Cd₂GeSiAs₄ (I4̄) was studied in r²SCAN+rVV10, where its electron mass m* in the basal (ab) plane equals 0.066 m_e and its electron m* (∥ c) equals 0.055 m_e. Within r²SCAN+rVV10, HgPbCl₄ (C2/c) is found to have an effective electron mass along c* of 0.44 m_e, an electron effective mass along [100] of 1.3 m_e and an electron effective mass along b of 1.4 m_e. Ag₂Na₃KP₂ (Pm) was studied in r2SCAN, where its electron effective mass along b equals 0.15 m_e, its electron effective mass at 3° from c* equals 0.46 m_e and its me* at 3° from a equals 0.73 m_e. MnV2Se2S2 (C2/m) was studied in r2SCAN, where its electron effective mass at 2° from the c axis equals 0.88 m_e, its me* at 2° from the (100) plane normal equals 2.1 m_e and its electron effective mass along b equals 5.8 m_e.